DFT results

Calculations on FePdSi2 (001) (P2_1, No. 4) (film 18.7 angstroms in thickness) with optB86b-vdW (remark: doubtful) yield an E_vac − EF of 4.80 eV.
Calculations on Ta2V (001) (Fmmm, No. 69) (film 6.6 angstroms in thickness) with PBEsol yield an E_vac − EF of 4.90 eV.
Calculations on a neutral missing Mg atom in a sheet of MgI2 (36-atom host supercell) with LDA yield an E_vac − EF of 6.32 eV.
Calculations on HfMoP (10-10) (P-62m, No. 189) (film 12.0 angstroms in thickness) with PBE yield an E_vac − EF of 3.89 eV.